Computed values

Pt3Zn3Ge2 (space group Pm) was studied in r2SCAN (remark: doubtful: it relaxed to a cell whose proportions differ from the given one's by over 8%), where its cell volume per atom equals 16.0 Å³/atom.
Within HSE06@PBE, tin(II) oxide (space group Cmce) is found to have a calculated band gap of 2.09 eV. As measured, SnO (P4/nmm) has a band gap of 0.7 eV (indirect, optical absorption).
Within LDA, Ba2BiNbO6 (space group Fm-3m) (remark: doubtful) is found to have an average electron effective mass of 1.03 m_e.
Within r2SCAN, Ta2Nb2AsP3 (space group Pmm2) (+2.4% uniaxial strain along [100], other dimensions held) is found to have a nearest-neighbor distance averaged over all atoms of 2.562 Å, a minimum distance from Ta to its nearest neighbors of 2.556 Å and a d_max from Ta to its first coordination shell of 2.622 Å.
Within PBE, Fe6CoPt (space group P4/mmm) is found to have an electronic DOS in a window of about ±0.2 eV centered on the Fermi energy of 0.614 states/eV per atom, a spin polarization near E_F of -36.20 % and a highest spin moment of any atom of 2.748 μB.
GeHf2O6 (space group C222) (+1.5% biaxial strain in the (100) plane) was studied in r2SCAN+rVV10, where its calculated band gap equals 4.73 eV.
PbCd5S2Se4 (space group Cm) was studied in r2SCAN+rVV10 (remark: doubtful), where its directionally averaged hole effective mass (harmonic mean) equals 0.916 m_e.
Within LDA, Mn2GaAl (space group Pmmm) (spins alternating (010) planes) is found to have an electronic DOS in a window of about ±0.4 eV centered on the Fermi energy of 0.600 states/eV per atom and a highest spin moment of any atom of 2.807 μB.
Within HSE06+D3(BJ), NiAs-type beryllium telluride (space group P6_3/mmc) is found to have a calculated band gap of 0.00 eV. Experiment gives BeTe (zinc blende, F-43m) a band gap of 2.8 eV (300 K, indirect, optical reflection).
hafnium germanate (space group Pmmm) (at 5 GPa) was studied in r2SCAN, where its lattice parameter along the a axis equals 3.040 Å, its lattice parameter b equals 6.501 Å, its length of lattice vector c equals 6.554 Å, its density equals 8.080 g cm⁻³, its nearest-neighbor distance averaged over all atoms equals 1.944 Å and its ⟨d⟩ from the Ge site to its 6 NNs equals 1.950 Å.
NaAgClBr (space group R3m) (+2% biaxial strain in the (0001) plane) was studied in MACE-MPA-0 (machine-learned potential), where its E_strained − E_unstrained equals 2.238 meV/atom and its ⟨σ_∥⟩ (tension positive) equals 0.712 GPa.
Sr2In2AlPb (space group P3m1) (+2.4% uniaxial strain along [1-100]) was studied in r2SCAN, where its electronic DOS in a window of about ±0.2 eV centered on the Fermi energy equals 0.494 states/eV per atom.